DFT results

We ran r2SCAN+rVV10 on a surface Pt atom (bonded to 9 Pt, and to Cl of the adsorbate; level with the adsorbate-free surface's top heavy atom; one of 5 alike) beside the adsorbed product of the step MoOCl4 → MoOCl3* + Cl* on bare Pt(111) (coverage 0.94 per nm²) (remark: the program warned about the relaxation's electronic state; the product may have lower forms) and found that its smallest bonded Pt–Pt distance is 2.69 Å, its maximum Pt–Pt bond length is 2.98 Å and its platinum–chlorine bond distance to the adsorbate is 2.47 Å.